Simulation summary

LAK on r²SCAN geometries gives a Zn atom (neighbours O at 1.92, 1.93, 2.13 and 2.18 Å; nearest metal Zn at 2.86 Å; 2.14 Å from the defect) at an O vacancy (charge +1; the missing O was bonded to 1 Ga and 3 Zn; nearest metals Ga at 1.8 Å, Zn at 1.9 Å, Zn at 2.1 Å, Zn at 2.6 Å and Ga at 3.1 Å) in amorphous InGaZnO_x (In/Ga/Zn molar ratio 1/3/6) (remark: a learned potential made the glass; this form is never the stable one in HSE06) a net s spin on the atom (in its PAW sphere) of 0.006 electrons, a net p spin on the atom (in its PAW sphere) of 0.004 electrons and a net d spin on the atom (in its PAW sphere) of 0.005 electrons.
LAK on r²SCAN geometries gives an O atom (neighbours Zn at 2.04 Å (which has 4 O), Zn at 2.09 Å (4 O), Zn at 2.09 Å (4 O), In at 2.18 Å (5 O); 2.44 Å from the defect) at interstitial H (charge 0; as H on metal; nearest metals Zn at 1.7 Å, In at 2.2 Å, Zn at 2.5 Å, Ga at 2.8 Å and In at 3.1 Å) in a-InGaZnO4 (low density, 5.24 g/cc) (remark: a learned potential made the glass; the structure isn't a minimum in HSE06; this form is never the stable one in HSE06) a net s spin on the atom (in its PAW sphere) of 0.005 electrons and a net p spin on the atom (in its PAW sphere) of 0.138 electrons.
HSE06 on r²SCAN geometries gives a Ga atom (neighbours O at 1.88, 1.91, 1.96 and 2.04 Å; H at 1.71 Å; nearest metal Ga at 2.89 Å; 1.71 Å from the defect) at an O vacancy holding one H (charge 0; as H on metal; the missing O was bonded to 3 Ga; nearest metals Ga at 1.7 Å, Ga at 1.9 Å, Ga at 2.1 Å, Ga at 3.4 Å and Ga at 3.5 Å) in amorphous gallium zinc oxide with an atomic Ga:Zn ratio of 5:1 (remark: a learned potential made the glass; it may ionize in a larger cell; this form is never the stable one in HSE06) a net s spin on the atom (in its PAW sphere) of 0.039 electrons, a net p spin on the atom (in its PAW sphere) of 0.049 electrons and a net d spin on the atom (in its PAW sphere) of 0.011 electrons.
LAK on r²SCAN geometries gives an In atom (neighbours O at 2.07, 2.09, 2.10, 2.19, 2.27 and 2.52 Å; nearest metal Zn at 3.03 Å; 4.99 Å from the defect) at an O vacancy (charge +1; the missing O was bonded to 1 In, 1 Ga and 2 Zn; nearest metals Ga at 1.7 Å, Zn at 2.3 Å, In at 2.4 Å, Zn at 2.5 Å and Zn at 3.3 Å) in amorphous In-Ga-Zn oxide (In:Ga:Zn = 4:1:1) (remark: a learned potential made the glass; it may ionize in a larger cell; this form is never the stable one in HSE06) a net s spin on the atom (in its PAW sphere) of 0.005 electrons, a net p spin on the atom (in its PAW sphere) of 0.003 electrons and a net d spin on the atom (in its PAW sphere) of 0.001 electrons.